DFT results

methylated amorphous SiO2 (a model of SiOCH), with 2.8 Si-CH3 and 1.4 OH per nm², reaction O-H* + CoCp(CO)2 → O-Co(CO)2* + CpH (CoCp(CO)2 = dicarbonyl(cyclopentadienyl)cobalt) at a full inhibitor layer of bis(dimethylamino)dimethylsilane (bound by SiMe2(NMe2)2 + H* → SiC4H12N* + C2H7N; 0.7 per nm²), 1.45 nm² cell by optB88-vdW//r2SCAN+rVV10 (remark: not checked against measurements; one patch of a glass that a learned potential made; the slab may have a lower form) -> transition-state energy referenced to the reactants at infinite separation 1.15 eV, E_a from the adsorbed state 1.89 eV, TS energy on the inhibited surface relative to that on the uninhibited surface, each at its best site 0.34 eV, ΔE_r for forming the adsorbed products from the non-interacting reactants 0.63 eV, ΔE, separated reactants → separated products 1.75 eV